Task: estimate the r2SCAN+rVV10 result for Hf1 S1 Se1 (space group P3m1, No. 156).
Answer: bulk over shear modulus 1.42, longitudinal sound speed 3.25 km/s, transverse sound speed 1.96 km/s, mean sound speed 2.16 km/s, Debye temperature 224 K and minimum lattice thermal conductivity 0.48 W/(m K)

Q: What does r2SCAN meta-GGA give for Ba8IrPdPt2 (space group Cmmm) (remark: metallic, and in good metals electrons carry most of the heat)?
A: The bulk over shear modulus is 2.21, the longitudinal sound speed is 2.64 km/s, the transverse sound speed is 1.40 km/s, the mean sound speed is 1.56 km/s, the Debye temperature is 133 K and the minimum lattice thermal conductivity is 0.25 W/(m K).

Task: estimate the r2SCAN meta-GGA result for PdAu2Zn4 (space group Cmmm) (remark: metallic, and in good metals electrons carry most of the heat).
Answer: bulk over shear modulus 3.76, longitudinal sound speed 3.83 km/s, transverse sound speed 1.70 km/s, mean sound speed 1.92 km/s, Debye temperature 225 K and minimum lattice thermal conductivity 0.63 W/(m K)

Task: estimate the r2SCAN meta-GGA result for Cl9 Cu1 Nb3 Rb1 (space group P-1, No. 2).
Answer: bulk over shear modulus 1.87, longitudinal sound speed 3.34 km/s, transverse sound speed 1.87 km/s, mean sound speed 2.08 km/s, Debye temperature 216 K and minimum lattice thermal conductivity 0.48 W/(m K)

Task: estimate the r2SCAN meta-GGA result for Ag1 In2 La3 (space group P4/mmm, No. 123) (remark: metallic, and in good metals electrons carry most of the heat).
Answer: bulk over shear modulus 2.32, longitudinal sound speed 3.39 km/s, transverse sound speed 1.77 km/s, mean sound speed 1.98 km/s, Debye temperature 190 K and minimum lattice thermal conductivity 0.40 W/(m K)

Q: What does r2SCAN+U+rVV10 give for Cl3 K1 Ti1 (space group P1, No. 1)?
A: The bulk over shear modulus is 1.94, the longitudinal sound speed is 3.37 km/s, the transverse sound speed is 1.86 km/s, the mean sound speed is 2.07 km/s, the Debye temperature is 209 K and the minimum lattice thermal conductivity is 0.45 W/(m K).

Q: What does r2SCAN+rVV10 give for P3 Te4 Y8 Zn1 (space group R-3m, No. 166) (remark: metallic, and in good metals electrons carry most of the heat)?
A: The bulk over shear modulus is 1.65, the longitudinal sound speed is 4.91 km/s, the transverse sound speed is 2.84 km/s, the mean sound speed is 3.16 km/s, the Debye temperature is 317 K and the minimum lattice thermal conductivity is 0.67 W/(m K).

Q: What does r2SCAN meta-GGA give for Ba6 F2 N1 O3 (space group C2/m, No. 12) (remark: metallic, and in good metals electrons carry most of the heat)?
A: The bulk over shear modulus is 2.02, the longitudinal sound speed is 4.21 km/s, the transverse sound speed is 2.30 km/s, the mean sound speed is 2.56 km/s, the Debye temperature is 273 K and the minimum lattice thermal conductivity is 0.63 W/(m K).

Q: What does r2SCAN meta-GGA give for In3 Pt3 Sr1 (space group Pmmn, No. 59) (remark: metallic, and in good metals electrons carry most of the heat)?
A: The bulk over shear modulus is 4.27, the longitudinal sound speed is 3.49 km/s, the transverse sound speed is 1.47 km/s, the mean sound speed is 1.67 km/s, the Debye temperature is 178 K and the minimum lattice thermal conductivity is 0.46 W/(m K).

Task: estimate the r2SCAN meta-GGA result for Sc4PtIn3 (space group P4/mmm) (remark: metallic, and in good metals electrons carry most of the heat).
Answer: bulk over shear modulus 2.10, longitudinal sound speed 4.32 km/s, transverse sound speed 2.33 km/s, mean sound speed 2.60 km/s, Debye temperature 280 K and minimum lattice thermal conductivity 0.65 W/(m K)

Task: estimate the r2SCAN meta-GGA result for Er1 O6 Re1 Sr2 (space group Fm-3m, No. 225).
Answer: bulk over shear modulus 2.45, longitudinal sound speed 5.81 km/s, transverse sound speed 2.99 km/s, mean sound speed 3.35 km/s, Debye temperature 414 K and minimum lattice thermal conductivity 1.1 W/(m K)

Task: estimate the r2SCAN meta-GGA result for As5 Sc4 Y1 (space group Immm, No. 71) (remark: metallic, and in good metals electrons carry most of the heat).
Answer: bulk over shear modulus 1.50, longitudinal sound speed 5.80 km/s, transverse sound speed 3.45 km/s, mean sound speed 3.82 km/s, Debye temperature 409 K and minimum lattice thermal conductivity 0.92 W/(m K)